Simulation summary

compound, symmetry, system, functional, remark, result
GaAl4As4Bi, R3m, -, rSCAN, doubtful: it includes the strain energy of another functional's geometry, formation energy from the elements -0.46 eV atom⁻¹
NaLiBa6N2, P-6m2, (0001) plane strained biaxially by +2%, PW91, -, density of states within about 0.2 eV of the Fermi energy 0.750 states/eV per atom